PBEsol on HSE06 geometries gives F on C's site in C (Fd-3m) (charge +2, spin 1/2, about C3v symmetry, nucleus: C with 4 C at 1.53 to 1.55 Å, 2.53 Å from the atom with the most spin, mean of 3 alike, the lower in isotropic coupling's size of 2 such) a ¹³C Fermi contact term a of 7.95 MHz, a ¹³C anisotropic hyperfine parameter b (A∥ = a + 2b) of 0.58 MHz and an atomic spin population (Voronoi partitioning) of 0.004 electrons.
DD-PBE0 on HSE06 geometries gives Co$_\text{Si}$ in 4H-SiC (P6$_{3}$mc) (4H polytype, charge -1, spin 2, on the hexagonal site of Si, about Cs symmetry, nucleus: C with 4 Si at 1.87 to 1.89 Å, 4.75 Å from the atom with the most spin, mean of 4 alike) (remark: the ground state is unsure) a ¹³C Fermi contact term a of 1.93 MHz, a ¹³C anisotropic hyperfine parameter b (A∥ = a + 2b) of 0.69 MHz and an atomic spin population (Voronoi partitioning) of 0.019 electrons.
PBEsol on HSE06 geometries gives the (O$_\text{i}$–C$_\text{Si}$) defect complex in low quartz (SiO$_{2}$) (charge +1, spin 1/2, about C1 symmetry, nucleus: C with 3 O at 1.27 to 1.28 Å, part of the defect, 3.01 Å from the atom with the most spin) a ¹³C Fermi contact term a of -0.17 MHz, a ¹³C anisotropic hyperfine parameter b (A∥ = a + 2b) of 0.54 MHz and an atomic spin population (Voronoi partitioning) of -0.002 electrons.